Calculated properties

Formula	Space group	Case	Method	Result
hexagonal close-packed ruthenium	-	+1% biaxial strain in the (0001) plane	EAM (force field)	energy relative to the unstrained cell 2.700 meV/atom; mean in-plane stress, positive in tension 1.731 GPa
LiHgP	No. 216	+1% biaxial strain in the (111) plane	LDA	energy relative to the unstrained cell 1.442 meV/atom; mean in-plane stress, positive in tension 1.319 GPa
SiO2	P6422	+1.5% biaxial strain in the (0001) plane	non-SCC DFTB (tight binding)	energy relative to the unstrained cell 2.514 meV/atom; mean in-plane stress, positive in tension 2.069 GPa
RuCo2NiSi8	No. 8	+0.75% shear strain between [010] and [001]	MACE-MPA-0 (machine-learned potential)	energy relative to the unstrained cell 0.128 meV/atom; shear stress 0.404 GPa
In2PAs	P3m1	+1% biaxial strain in the (0001) plane	PBEsol	energy relative to the unstrained cell 2.048 meV/atom; mean in-plane stress, positive in tension 1.187 GPa
Ni2Cu	I4/mmm	+2% biaxial strain in the (001) plane, other dimensions held	MEAM (force field)	energy relative to the unstrained cell 9.777 meV/atom; mean in-plane stress, positive in tension 6.650 GPa
Ga3Al3N5P	No. 156	+0.5% uniaxial strain along [1-100]	PET-MAD-S 1.6 (machine-learned potential)	energy relative to the unstrained cell 0.210 meV/atom; uniaxial stress, positive in tension 1.108 GPa
Cd2ZnS2Se	P3m1	+2.25% biaxial strain in the (0001) plane, other dimensions held	SevenNet-0 (machine-learned potential)	energy relative to the unstrained cell 8.390 meV/atom; mean in-plane stress, positive in tension 2.237 GPa
Cd2HgSeTe2	No. 156	+1.5% biaxial strain in the (0001) plane, other dimensions held	r²SCAN	energy relative to the unstrained cell 3.889 meV/atom; mean in-plane stress, positive in tension 1.363 GPa
ordered PbS0.875Se0.125	No. 10	+0.75% biaxial strain in the (001) plane	r²SCAN	energy relative to the unstrained cell 0.747 meV/atom; mean in-plane stress, positive in tension 0.614 GPa
spinel GeFe2O4	-	-1.6% uniaxial strain along [111]	CHGNet 0.3.0 (machine-learned potential)	energy relative to the unstrained cell 0.948 meV/atom; uniaxial stress, positive in tension -1.612 GPa
HfZrNb2O8	No. 115	+1% biaxial strain in the (001) plane	PET-MAD-S 1.6 (machine-learned potential)	energy relative to the unstrained cell 3.850 meV/atom; mean in-plane stress, positive in tension 5.647 GPa